First-principles data

We ran B3LYP-D4/C-PCM on the first saddle point along the Si–O bond-breaking path for Si(OSiH3)2F-OSiH3 (SiO2 cluster model) + HF + H3O⁺ in water (3 further explicit waters, etchant at 1 mol/L, its parts already together, associative path; at this point: Si-F forms and H transfer) and found that its r(Si–O_leaving) is 1.621 Å, its imaginary frequency magnitude is 184 cm⁻¹, its r(Si–F, forming) is 2.136 Å and its angle between the incoming and leaving groups at the reaction center is 83 degrees.

We ran B3LYP-D4/C-PCM on the first intermediate in the aqueous cleavage of the Si-O bond of Si(OH)2(O⁻)-OSiH3 (a cluster model of SiO2 in an alkali) by HF with H3O⁺ (3 further explicit waters, etchant at 1 mol/L, its parts already together, associative path; at this point: adduct) and found that its r(Si–O_leaving) is 1.766 Å, its Si-F bond length (entering group) is 1.745 Å and its entering group–reaction centre–leaving group bond angle is 180 degrees.

When the first transition state in the aqueous cleavage of the Si-O bond of Si(OH)3-OSn(OH)3 (a cluster model of a silicate of Sn) by OH⁻ (3 further explicit waters, etchant at 1 mol/L, associative path; at this point: Si-O forms and 2 H transfers) is calculated with B3LYP-D4/C-PCM, the r(Si–O_leaving) is 1.706 Å, the imaginary frequency magnitude is 1190 cm⁻¹, the r(Si–O, forming) is 1.889 Å and the angle between the incoming and leaving groups at the reaction center is 88 degrees.

When the first transition state in the aqueous cleavage of the Si-O bond of Si(OH)F2-OSiH3 (a cluster model of SiO2) by acetic acid (3 further explicit waters, etchant at 1 mol/L, associative path; at this point: Si-O forms) is calculated with B3LYP-D4/C-PCM, the r(Si–O_leaving) is 1.623 Å, the imaginary frequency magnitude is 97 cm⁻¹, the r(Si–O, forming) is 2.156 Å and the angle between the incoming and leaving groups at the reaction center is 85 degrees.

When gaseous Si(OMe)3(dmae) (dmae: 2-dimethylaminoethoxo) is calculated with PBE0-D3(BJ), the d(Si-O), centre to ligand is 1.626 Å, the d(Si-N), centre to ligand is 3.115 Å, the central Si atomic charge from intrinsic atomic orbitals is 1.81 e and the Bader charge of the central Si atom is 3.27 e.

We ran B3LYP-D4/C-PCM on the first intermediate in the aqueous cleavage of the Si-O bond of Si(OSiH3)F2-OSiH3 (a cluster model of SiO2) by HO2⁻ (keeping its O-O bond) (3 further explicit waters, etchant at 1 mol/L, associative path; at this point: adduct) and found that its r(Si–O_leaving) is 1.679 Å.

We ran B3LYP-D4/C-PCM on the intermediate in the aqueous cleavage of the Si-O bond of Si(OSi(OH)3)(OH)2-OSi(OH)3 (a cluster model of SiO2) by acid hydrolysis with H3O⁺ (3 further explicit waters, etchant at 1 mol/L, associative path; at this point: adduct) and found that its r(Si–O_leaving) is 1.701 Å.

When the initial intermediate in aqueous-phase Si–O bond breaking by HF in the Si(OSiH3)F2–OSiH3 cluster model of SiO2 (6 further explicit waters, etchant at 1 mol/L, associative path; at this point: adduct) is calculated with B3LYP-D4/C-PCM, the r(Si–O_leaving) is 1.665 Å.

We ran B3LYP-D4/C-PCM on the first transition state in the aqueous cleavage of the Si-O bond of Si(OH)2-O in the ring Si(OH)2O(Si(OH)2O)3 (a cluster model of SiO2) by F⁻ (3 further explicit waters, etchant at 1 mol/L, associative path; at this point: Si-F forms) and found that its r(Si–O_leaving) is 1.633 Å, its imaginary frequency magnitude is 184 cm⁻¹, its r(Si–F, forming) is 2.141 Å and its angle between the incoming and leaving groups at the reaction center is 84 degrees.

When the third transition state in the aqueous cleavage of the Si-O bond of Si(OSiH3)3-OSiH3 (a cluster model of SiO2) by HF2⁻ (3 further explicit waters, etchant at 1 mol/L, associative path; at this point: Si-O breaks) is calculated with B3LYP-D4/C-PCM, the r(Si–O_leaving) is 2.214 Å and the imaginary frequency magnitude is 107 cm⁻¹.

We ran B3LYP-D4/C-PCM on the second transition state in the aqueous cleavage of the Si-O bond of SiF3-OSiH3 (a cluster model of SiO2) by OH⁻ with N(CH3)4⁺ (3 further explicit waters, etchant at 1 mol/L, its parts already together, associative path; at this point: Si-O forms) and found that its r(Si–O_leaving) is 1.697 Å, its imaginary frequency magnitude is 59 cm⁻¹, its r(Si–O, forming) is 3.117 Å and its angle between the incoming and leaving groups at the reaction center is 83 degrees.

We ran B3LYP-D4/C-PCM on the first transition state for cleavage of the Si–O bond in the SiO2 cluster model Si(OH)2F-OSiH3 by H2F3⁻ in aqueous solution (3 further explicit waters, etchant at 1 mol/L, associative path; at this point: Si-F forms) and found that its r(Si–O_leaving) is 1.629 Å, its imaginary frequency magnitude is 187 cm⁻¹, its r(Si–F, forming) is 2.261 Å and its angle between the incoming and leaving groups at the reaction center is 81 degrees.

When the intermediate (INT) along the aqueous-phase pathway for Si–O bond breaking by the HF2⁻ anion in the Si(OH)3-OSi(OH)F2 cluster model of SiO2 (3 further explicit waters, etchant at 1 mol/L, associative path; at this point: adduct) is calculated with B3LYP-D4/C-PCM, the r(Si–O_leaving) is 1.735 Å, the Si-F bond length (entering group) is 1.749 Å and the entering group–reaction centre–leaving group bond angle is 178 degrees.

We ran B3LYP-D4/C-PCM on the intermediate in the aqueous cleavage of the Si-O bond of Si(OH)3-OAs(OH)2 (a cluster model of arsenic-doped oxide) by HF (3 further explicit waters, etchant at 1 mol/L, associative path; at this point: adduct) and found that its r(Si–O_leaving) is 1.678 Å, its Si-F bond length (entering group) is 1.730 Å and its entering group–reaction centre–leaving group bond angle is 91 degrees.

We ran B3LYP-D4/C-PCM on the second transition state in the aqueous cleavage of the Si-O bond of Si(OH)3-OAs(OH)2 (a cluster model of arsenic-doped oxide) by OH⁻ (3 further explicit waters, etchant at 1 mol/L, associative path; at this point: Si-O breaks) and found that its r(Si–O_leaving) is 2.220 Å and its imaginary frequency magnitude is 181 cm⁻¹.

We ran B3LYP-D4/C-PCM on the initial intermediate in aqueous-phase Si–O bond breaking by HF in the Si(OH)2F–OSi(OH)3 cluster model of SiO2 (3 further explicit waters, etchant at 1 mol/L, associative path; at this point: adduct) and found that its r(Si–O_leaving) is 1.667 Å.

When the first intermediate (INT1) of the Si(OSiH3)2(OH)-OSiH3 + H2F3⁻ reaction in water (Si–O bond cleavage, cluster model of SiO2) (3 further explicit waters, etchant at 1 mol/L, associative path; at this point: adduct) is calculated with B3LYP-D4/C-PCM, the r(Si–O_leaving) is 1.783 Å, the Si-F bond length (entering group) is 1.743 Å and the entering group–reaction centre–leaving group bond angle is 180 degrees.

When the gas-phase reaction Si(CH3)3(OCH3) + cyclo[OSiH2OSiH2OSiH2] → Si(CH3)3(OSiH2OSiH2OSiH2OCH3) (second reactant: a molecular model of a siloxane ring of three Si; surface modeled: silica) is calculated with ωB97X-D3(BJ), the Si–O bond distance (reacting bond, first reactant) is 1.66 Å, the Mayer's bond order for the reacting silicon-oxygen bond in the first-listed reactant is 1.12, the q_Hirshfeld(Si) in the first reactant is 0.43 e, the bond distance d(Si–O) (reactant 2, reacting bond) is 1.64 Å, the Mayer bond index for the Si-O bond that reacts in the second reactant is 1.11 and the Hirshfeld atomic charge of Si at the reaction center in reactant 2 is 0.51 e.

We ran B3LYP-D4/C-PCM on the fourth transition state in the aqueous cleavage of the Si-O bond of SiF2-O in the ring SiF2O(SiH2O)3 (a cluster model of SiO2) by HF (3 further explicit waters, etchant at 1 mol/L, associative path; at this point: Si-O breaks) and found that its r(Si–O_leaving) is 3.087 Å and its imaginary frequency magnitude is 53 cm⁻¹.

We ran B3LYP-D4/C-PCM on the second transition state in the aqueous cleavage of the Si-O bond of Si(NHSiH3)(OSiH3)(OH)-OSiH3 (a cluster model of silicon oxynitride) by H3PO4 (3 further explicit waters, etchant at 1 mol/L, associative path; at this point: 2 H transfers) and found that its r(Si–O_leaving) is 1.863 Å and its imaginary frequency magnitude is 430 cm⁻¹.

When the second TS in the aqueous Si-O bond-breaking reaction between HF and the Si(OH)F2-OSi(OH)3 cluster model of SiO2 (3 further explicit waters, etchant at 1 mol/L, associative path; at this point: H transfer) is calculated with B3LYP-D4/C-PCM, the r(Si–O_leaving) is 1.826 Å and the imaginary frequency magnitude is 580 cm⁻¹.

When the second TS of aqueous Si–O bond scission by the HF/H3O⁺ pair in Si(OH)F2-OSiH3 (a molecular model of SiO2) (3 further explicit waters, etchant at 1 mol/L, its parts already together, associative path; at this point: H transfer) is calculated with B3LYP-D4/C-PCM, the r(Si–O_leaving) is 1.803 Å and the imaginary frequency magnitude is 544 cm⁻¹.

When the third transition state in the aqueous cleavage of the Si-O bond of Si(OH)3-OSi(OH)F2 (a cluster model of SiO2) by water (helped by H3PO4) (3 further explicit waters, etchant at 1 mol/L, associative path; at this point: Si-O breaks and H transfer) is calculated with B3LYP-D4/C-PCM, the r(Si–O_leaving) is 1.984 Å and the imaginary frequency magnitude is 625 cm⁻¹.

When the third transition state in the aqueous cleavage of the Si-O bond of Si(OH)3-OAl(OH)2(H2O) (a cluster model of a silicate of Al) by acid hydrolysis with H3O⁺ (3 further explicit waters, etchant at 1 mol/L, associative path; at this point: Si-O breaks) is calculated with B3LYP-D4/C-PCM, the r(Si–O_leaving) is 2.331 Å and the imaginary frequency magnitude is 136 cm⁻¹.